- Ag1 Au5 Hf4 Pd2 [I4mm], I4mm atomic arrangement with 10% mixed pairs: HSE06 (remark: doubtful: it includes the strain energy of another functional's geometry) formation energy -0.68 eV per atom
- ZrNi2Si3 [I4/mmm]: PBEsol formation energy -0.78 eV per atom
- Cu2 Nb1 Ni2 Ti1 [P$\bar{3}$m1]: PET-OMat-S (machine-learned potential) formation energy -0.16 eV per atom
- Cd1 Li2 Mg1 P2 [P$\bar{4}$m2]: PBEsol+D3(BJ) formation energy -0.62 eV per atom
- Ca4ZnCu5Al2 [Amm2]: HSE06 (remark: doubtful: it includes the strain energy of another functional's geometry) formation energy -0.19 eV per atom
- Cl1 I1 Sr1 [C2/m]: PBEsol+D3(BJ) formation energy -2.56 eV per atom
- Al8 Ga4 La2 Ni1 Pt1 [I4/mmm]: r2SCAN+rVV10 formation energy -0.69 eV per atom
- FeCo3Au3 [R3m]: MACE-MPA-0 (machine-learned potential) formation energy 0.28 eV per atom
- Ga1 In5 Sb6 [P3m1]: PET-OMAD-S (machine-learned potential) formation energy -0.07 eV per atom
- La1 Mn1 Sb2 [P4/nmm]: LDA (remark: doubtful: it includes the strain energy of another functional's geometry) formation energy -0.55 eV per atom
- Nb2 Pt3 S8 [P$\bar{3}$m1]: r2SCAN+D3(BJ) formation energy -0.73 eV per atom
- Co1 Cu1 La2 Si4 [Amm2]: MACE-MPA-0 (machine-learned potential) formation energy -0.70 eV per atom